HSE12 run on O3PbW (Pm-3m, no. 221) finished: computed VBM–CBM gap = 0.00 eV
DFT-HSE06 run on MgNa2Se4Si (I-42m, no. 121) finished: computed VBM–CBM gap = 3.12 eV
DFT-HSE06 run on AlLaO3 (Imma, no. 74), in the YAlO3 lattice finished: computed VBM–CBM gap = 5.22 eV [lab value: unstrained AlLaO3 (perovskite): band gap = 5.6 eV (d-state bandgap)]
HSE06+D3(BJ) run on ordered CaGa0.5Al0.5 (R3m, no. 160) finished: computed VBM–CBM gap = 0.00 eV
DFT-PBEsol run on CdHg2S5SeZn3 (Cm, no. 8), under biaxial strain of +1.2% in the (001) plane finished: computed VBM–CBM gap = 0.40 eV
MS1 run on Cu2SnSb (R3m) finished: computed VBM–CBM gap = 0.00 eV
DFT-PBEsol run on ScGaO3 (R32) finished: computed VBM–CBM gap = 3.88 eV
r2SCANh run on ordered Ge0.125Si0.875 (P3m1, no. 156), -1.5% (10-10) biaxial strain, out-of-plane dimension fixed finished: computed VBM–CBM gap = 0.81 eV